First-principles data

[r²SCAN on HSE06 geometries] β-Si3N4, interstitial O atom, charge -1, spin 1/2, about Cs symmetry, nucleus: N with 3 Si at 1.72 to 1.79 Å, 2.18 Å from the atom with the most spin (remark: this charge is never the stable one): quadrupole coupling eQVzz/h of ¹⁴N = -1.28 MHz, net spin on the atom (in its Voronoi cell) = 0.197 electrons
[r²SCAN on HSE06 geometries] w-AlN, defect pair of an Al monovacancy and an interstitial H atom, charge 0, spin 1, about Cs symmetry, nucleus: N with 3 Al at 1.87 to 1.89 Å, with the most spin, mean of 2 alike: quadrupole coupling eQVzz/h of ¹⁴N = 4.84 MHz, net spin on the atom (in its Voronoi cell) = 0.716 electrons